First-principles data

Crystal, Symmetry, Method, Result
CuGaTi₆, "P4/mmm, tetragonal", r2SCAN meta-GGA, volume 16 Å³/atom
O₇Si₂Sr₃, "I4/mmm, tetragonal", r2SCAN meta-GGA, volume 11 Å³/atom
B₂I₁₂Mg₃, "P-3, trigonal", r2SCAN meta-GGA, density 3.97 g/cm³; energy above competing phases 1 meV/atom; cohesive energy 2.61 eV/atom
CrFeGe, "P-62m, hexagonal", r2SCAN meta-GGA, formation energy 0.0 eV/atom
Ca₂PbTe₃, "P4/nmm, tetragonal", r²SCAN+rVV10, density 5.65 g/cm³; energy above competing phases 9 meV/atom; cohesive energy 3.95 eV/atom
As₄B₂CdZn, "I-42m, tetragonal", HSE06 hybrid DFT, calculated band gap 0.0 eV
CaFeMnO₆Th, "P2₁, monoclinic", r2SCAN meta-GGA, volume 12 Å³/atom
Cl₂Cs₂I₄Pt, "C2/m, monoclinic", r2SCAN meta-GGA, shear modulus 4 GPa; Young's modulus 10 GPa
N₁₆O₄W₁₁, "Cm, monoclinic", HSE06 hybrid DFT, bulk modulus in HSE06 272 GPa; shear modulus in HSE06 187 GPa; Young's modulus in HSE06 456 GPa; acoustic impedance 79.3 MRayl
IrSe₅Y₂, "C2, monoclinic", r²SCAN+rVV10, formation energy -1.3 eV/atom
ErO₅SbZr, "P2₁/c, monoclinic", r2SCAN meta-GGA, density 6.92 g/cm³; energy above competing phases 23 meV/atom
BaCl₂, "R-3m, rhombohedral", DD-RSH-CAM with spin-orbit coupling, calculated excess of the least direct gap over the band gap by DD-RSH-CAM 0.00 eV
Na₄O₄Ru, "I4/m, tetragonal", r2SCAN meta-GGA, shear modulus 31 GPa; Young's modulus 78 GPa
N₂OSr₄, "Fd-3m, cubic", r2SCAN meta-GGA, calculated band gap 0.8 eV
CCu₂Se₃, "P1, triclinic", r²SCAN+rVV10, formation energy -0.1 eV/atom
MnHfN2, P3m1, HSE06 hybrid DFT, calculated band gap 2.2 eV
Tc3Rh, P63/mmc, r2SCAN meta-GGA, density 11.73 g/cm³; energy above competing phases -76 meV/atom; cohesive energy 6.23 eV/atom; states at Fermi level 0.88 per eV per atom
PaRbS₃, "I4/mcm, tetragonal", HSEsol, volume 28 Å³/atom
Cd₄S₂SeTe, "I-42m, tetragonal", derived from AFQMC on cohesion (with the RPA's size correction), correlation contribution to the cohesive energy 1.08 eV per atom
PdIn, Pm-3m, r2SCAN meta-GGA, density 10.47 g/cm³; states at Fermi level 0.313 per eV per atom
Cl₄Cs₂I₂Pt, "I4/mmm, tetragonal", r²SCAN+rVV10, volume 32 Å³/atom
CoB2O4, Cc, r²SCAN+U, bulk modulus 179 GPa
RbAgPdSe2, P21/m, HSE06 hybrid DFT, calculated band gap 0.8 eV
ilmenite-type CdO₃Sn, -, r2SCAN meta-GGA, magnetic moment 0.0 μB/atom